Calculated properties

| formula | space group | method | result |
|---|---|---|---|
| Y2Ag5Zn5 | Pmmm | DFT-r2SCAN | C11 174 GPa; C12 59.9 GPa; C13 65.9 GPa; C22 149 GPa; C23 67.2 GPa; C33 144 GPa |
| LiClO4 | Pnma | DFT-r2SCAN | C11 78.6 GPa; C12 15.1 GPa; C13 26.4 GPa; C22 44.4 GPa; C23 11.5 GPa; C33 55.2 GPa |
| Ni5Cu6 | C2/m | DFT-r2SCAN | C44 116 GPa; C55 50.3 GPa; C66 114 GPa; C15 -23.8 GPa; C25 1.5 GPa; C35 29.4 GPa |
| NbO2 | C2/m | DFT-r2SCAN | C11 331 GPa; C12 159 GPa; C13 111 GPa; C22 308 GPa; C23 103 GPa; C33 269 GPa |
| Ba2NiRhSn4 | Amm2 | DFT-r2SCAN | C11 95.7 GPa; C12 58.6 GPa; C13 33.5 GPa; C22 103 GPa; C23 37.6 GPa; C33 70.0 GPa |
| Sc6PdAl5 | Cmmm | DFT-r2SCAN | C11 169 GPa; C12 9.1 GPa; C13 81.8 GPa; C22 170 GPa; C23 80.6 GPa; C33 92.1 GPa |
| Pd4Ag2Au5 | P-1 | DFT-r2SCAN | C44 43.1 GPa; C55 45.6 GPa; C66 35.9 GPa; C14 4.1 GPa; C15 -4.4 GPa; C16 14.9 GPa |
| MnFe3 | I4/mmm | DFT-r2SCAN | C11 192 GPa; C12 111 GPa; C13 139 GPa; C33 159 GPa; C44 128 GPa; C66 89.3 GPa |
| CaAs2 | P2_1/m | DFT-r2SCAN | C11 89.4 GPa; C12 35.1 GPa; C13 24.1 GPa; C22 121 GPa; C23 33.3 GPa; C33 77.3 GPa |
| α-LiBNH5 | - | r²SCAN+rVV10 | C11 55.3 GPa; C12 4.1 GPa; C13 13.8 GPa; C22 42.0 GPa; C23 10.6 GPa; C33 35.8 GPa |
| ordered CaSn0.5Ge0.5 | Amm2 | DFT-r2SCAN | C44 23.6 GPa; C55 28.9 GPa; C66 40.4 GPa |
| CaMn(PO4)2 | C2/m | r²SCAN+U | C11 150 GPa; C12 61.8 GPa; C13 33.3 GPa; C22 280 GPa; C23 66.2 GPa; C33 134 GPa |
| AsSeI | P2_1/c | r²SCAN+rVV10 | C46 0.0 GPa |
| Fe3Se4 | C2/m | DFT-r2SCAN | C46 14.5 GPa |
| La4Sn2N | I4/mmm | DFT-r2SCAN | C11 120 GPa; C12 28.9 GPa; C13 41.8 GPa; C33 101 GPa; C44 22.0 GPa; C66 38.9 GPa |
| C4H12Cl2FeO4 | P2_1/c | r²SCAN+rVV10 | C46 -3.8 GPa |
| tetragonal FeSi2 | - | DFT-r2SCAN | C11 345 GPa; C12 88.5 GPa; C13 110 GPa; C33 495 GPa; C44 139 GPa; C66 137 GPa |
| orthorhombic La2CoO4 | Cmce | r²SCAN+U | C44 65.1 GPa; C55 80.0 GPa; C66 61.1 GPa |
| alpha-Tl2Te2O5 | - | r²SCAN+rVV10 | C11 35.5 GPa; C12 11.2 GPa; C13 17.4 GPa; C22 53.7 GPa; C23 19.4 GPa; C33 38.4 GPa |
| Co3In2O8 | C2/m | r²SCAN+U | C11 341 GPa; C12 118 GPa; C13 153 GPa; C22 342 GPa; C23 136 GPa; C33 306 GPa |
| NaTi2Cl6 | C2/m | r²SCAN+U | C11 56.5 GPa; C12 20.9 GPa; C13 15.6 GPa; C22 59.2 GPa; C23 15.3 GPa; C33 28.7 GPa |
| Y2HfFe9 | R-3m | DFT-r2SCAN | C11 185 GPa; C12 77.3 GPa; C13 81.2 GPa; C33 230 GPa; C44 49.1 GPa; C14 3.8 GPa |
| Ir2Ga | C2/m | DFT-r2SCAN | C11 478 GPa; C12 171 GPa; C13 219 GPa; C22 478 GPa; C23 167 GPa; C33 446 GPa |
| V14WAl | Cmmm | DFT-r2SCAN | C44 67.4 GPa; C55 30.5 GPa; C66 64.0 GPa |